We ran vdW-DF on triclinic CaSn2S5 (space group P-1) and found that its calculated bandgap is 0.87 eV.
When a film with its surfaces parallel to the (110) planes of Sc2Au3Ag (approximately 12 Å thick, with Li on the outermost Ag sites) is calculated with hybrid DFT (HSE06), the calculated bandgap is 0.00 eV.
When the (100) orthorhombic Ti5Cu surface (space group Cmmm) (slab thickness = 8.0 Å) is calculated with hybrid DFT (HSE06), the calculated bandgap is 0.00 eV.
We ran HISS on the (010) monoclinic Sr3Au4Al2 surface (space group C2/m) (slab thickness = 6.9 Å) and found that its calculated bandgap is 0.00 eV.
When orthorhombic InAlTe3 (space group Cmc21) is calculated with MN12-SX, the calculated bandgap is 0.90 eV.
When monoclinic MgMoSe4 (space group P2/c) is calculated with hybrid DFT (HSE06), the calculated bandgap is 0.00 eV.
We ran HSE03 on the (10-10) hexagonal Sc8Te surface (space group P-62m) (slab thickness = 21.7 Å) and found that its calculated bandgap is 0.00 eV.
We ran hybrid DFT (HSE06) on a (10-10) film of Y3RhGa3Sn2 (about 12 Å thick (on the ordered crystal's own axes), with Si for the outermost Sn) and found that its calculated bandgap is 0.00 eV.